First-principles data

Compound & Symmetry & System & Method & Result \\
\hline
Ti3NbB4 & Pm & neutral B vacancy (site 1 of 4), under -2.4% of biaxial strain in the (010) plane (on the ordered crystal's own axes), 32-atom cell, from the pure elements & PBE & defect formation enthalpy ΔHf 2.99 eV \\
ZrPtS4 & Imma & - & rev-vdW-DF2 & formation enthalpy -1.07 eV per atom \\
B1 YN(110) surface & - & film thickness 6.9 Å & LDA & ionization potential (IP) 3.22 eV \\
rock-salt SnTe & Fm-3m, #225 & neutral vacant Te site (Va_{Te}), tellurium-rich, 32 atoms/cell & PBEsol & defect formation enthalpy ΔHf 1.99 eV \\
Al2GeSiO7(010) surface & Cm, #8 & film thickness 7.8 Å & r2SCAN & calculated energy band gap 3.63 eV \\
NiSi(001) surface & Pmmn, #59 & film thickness 18.7 Å & r2SCAN & surface formation energy 1.99 J m-2 \\
TiAl(010) surface & C2/m, #12 & film thickness 7.3 Å & PBE & density of states within about 0.2 eV of the Fermi energy 0.918 states/eV per atom \\
Pt2Se2TeS & Pm & - & vdW-DF2 & calculated energy band gap 0.00 eV \\